## [Mg(HO₂)(OH)(H₂O)₄] in water, octahedral, singlet, ligand bound by 1 O, protonated at O; ligand, in any protonation state: peroxide
B3LYP-D4/C-PCM with 12 explicit outer waters results
average Mg–O(ligand) bond length: 2.084 Å
mean Mg–O(hydroxido) bond length: 2.035 Å
mean Mg–O(water) bond distance: 2.131 Å
number of solute–outer water hydrogen bonds with the solute as donor: 7
number of hydrogen bonds accepted from outer-sphere water molecules: 5